Calculated properties

With a mean-field microkinetic model on rev-vdW-DF2 (worse than guessing on published processes), we obtain for thermal ALD of Ru on the Ru(0001) surface from cyclopentadienyl ethyl(dicarbonyl)ruthenium and CH$_{3}$CH(CH$_{3}$)OH (doses: 10 Pa for 2 s then 100 Pa for 10 s, with 5 s purges) (remark: this model missed its lab check; the model has no sink for the precursor's carbon, so any that stays limits growth; no growth of Ru, with solid C favoured; that may be false, as this functional puts deposition too far uphill) a net number of Ru atoms deposited per unit area per cycle at 100 °C of 0.00 atoms/nm², a net number of Ru atoms deposited per unit area per cycle at 200 °C of 0.00 atoms/nm², a net number of Ru atoms deposited per unit area per cycle at 300 °C of 0.00 atoms/nm² and a net number of Ru atoms deposited per unit area per cycle at 400 °C of 0.00 atoms/nm².